DFT results

## ordered Sr0.2Ca0.8 in P63/mmc
r2SCAN+rVV10 results
magnetic moment: 0.1 Bohr magnetons per atom